Simulation summary

amorphous phase of InGaZnO<sub>4</sub> (270 K/ps quench), Ga atom (bonded to 5 O; to 4 O without the defect; 3.81 Å from the defect) at an O vacancy holding two H (charge +2; as one H on metal and a hydroxyl; the missing O was bonded to 1 In, 1 Ga and 2 Zn; nearest metals Ga at 1.8 Å, Zn at 2.1 Å, In at 2.3 Å, Zn at 2.5 Å and Zn at 3.3 Å)
functional: LAK on r²SCAN geometries
remark: such values missed their lab check; a learned potential made the glass
nuclear quadrupole coupling constant C_Q of ⁷¹Ga: -11.6 MHz

amorphous form of Ga<sub>2</sub>O<sub>3</sub>, Ga atom (bonded to 4 O; 3.77 Å from the defect) at an O vacancy (charge 0; the missing O was bonded to 4 Ga; nearest metals Ga at 1.4 Å, Ga at 2.0 Å, Ga at 2.1 Å, Ga at 2.2 Å and Ga at 3.4 Å)
functional: DFT (r2SCAN)
remark: such values missed their lab check; a learned potential made the glass
nuclear quadrupole coupling constant C_Q of ⁷¹Ga: 18.9 MHz
asymmetry parameter of the nuclear quadrupole interaction: 0.87

amorphous oxide of In and Ga in the atomic ratio 1:5, Ga atom (bonded to 5 O; 2.49 Å from the defect) at interstitial H (charge +1; as a hydroxyl; nearest metals In at 2.4 Å, Ga at 2.5 Å, In at 2.6 Å, Ga at 3.0 Å and Ga at 3.4 Å)
functional: LAK on r²SCAN geometries
remark: such values missed their lab check; a learned potential made the glass
nuclear quadrupole coupling constant C_Q of ⁷¹Ga: 17.2 MHz

a-InGaZnO (In:Ga:Zn = 1:3:2), Ga atom (bonded to 4 O at 1.83 to 1.85 Å), melt-quench model no. 3, without defects
functional: HSE06 on r²SCAN geometries
remark: such values missed their lab check; a learned potential made the glass
nuclear quadrupole coupling constant C_Q of ⁷¹Ga: 16.5 MHz

amorphous oxide of Ga and Zn in the atomic ratio 5:1, Ga atom (bonded to 4 O; 2.40 Å from the defect) at interstitial H (charge -1; as a hydroxyl; nearest metals Ga at 2.4 Å, Ga at 2.6 Å, Ga at 2.6 Å, Ga at 2.8 Å and Zn at 2.8 Å)
functional: HSE06 on r²SCAN geometries
remark: such values missed their lab check; a learned potential made the glass; it may ionize in a larger cell; metals trap two of the electrons, and in HSE06 such forms are almost never as stable as charge +1; includes a lasting rearrangement of the glass
nuclear quadrupole coupling constant C_Q of ⁷¹Ga: 8.1 MHz

a-InGaZnO (In:Ga:Zn = 1:2:1), Ga atom (bonded to 4 O; to 5 O without the defect; 2.67 Å from the defect) at interstitial H (charge +1; as a hydroxyl; nearest metals Ga at 2.4 Å, Ga at 2.4 Å, Ga at 2.7 Å, Ga at 2.8 Å and Ga at 3.2 Å)
functional: HSE06 on r²SCAN geometries
remark: such values missed their lab check; a learned potential made the glass; includes a lasting rearrangement of the glass; the sign means little, as η is near 1
nuclear quadrupole coupling constant C_Q of ⁷¹Ga: -15.0 MHz

a-InGaZnO (In:Ga:Zn = 1:3:6), Ga atom (bonded to 4 O; 3.98 Å from the defect) at an O vacancy (charge 0; the missing O was bonded to 1 Ga and 3 Zn; nearest metals Zn at 2.1 Å, Zn at 2.1 Å, Zn at 2.5 Å, Ga at 2.6 Å and Ga at 3.1 Å)
functional: DFT (r2SCAN)
remark: such values missed their lab check; a learned potential made the glass
nuclear quadrupole coupling constant C_Q of ⁷¹Ga: -14.8 MHz
asymmetry parameter of the nuclear quadrupole interaction: 0.60

amorphous oxide of Ga and Zn in the atomic ratio 2:1, Ga atom (bonded to 4 O at 1.79 to 1.89 Å), melt-quench model no. 2, without defects
functional: LAK on r²SCAN geometries
remark: such values missed their lab check; a learned potential made the glass
nuclear quadrupole coupling constant C_Q of ⁷¹Ga: 16.2 MHz

a-InGaZnO (In:Ga:Zn = 5:1:3), Ga atom (bonded to 4 O and 1 H; to 4 O without the defect; 1.70 Å from the defect) at interstitial H (charge -1; as H on metal; nearest metals Zn at 1.7 Å, Ga at 1.7 Å, Zn at 2.8 Å, Zn at 2.9 Å and Ga at 3.1 Å)
functional: HSE06 on r²SCAN geometries
remark: such values missed their lab check; a learned potential made the glass; usually not the lowest form at this charge; includes a lasting rearrangement of the glass
nuclear quadrupole coupling constant C_Q of ⁷¹Ga: -22.1 MHz